Computed values

Q: What does PBEsol give for Au substituting for Cu in Y2ScNiCu2Al3 in Amm2 (1 in 8)?
A: The energy of substitution is -1.1 eV.

Task: estimate the HSE06 result for a substitutional Ta impurity at the Ti site (Ta$_\text{Ti}$) (site 1 of 4) in orthorhombic Ti$_{5}$Mo$_{3}$ in Pmm2 (sublattice concentration 1/20).
Answer: energy of substitution -0.1 eV

Q: What does r²SCAN+rVV10 give for a substitutional Mo impurity at the Co site (Mo$_\text{Co}$) in L21 FeCo$_{2}$Ge (sublattice concentration 1/16) (remark: doubtful: it includes the strain energy of another functional's geometry)?
A: The energy of substitution is 1.1 eV.

Q: What does PBEsol give for Al substituting for Mg (site 1 of 3) in SrMg6Ga2 in P4/mmm (1 in 24)?
A: The energy of substitution is 0.1 eV.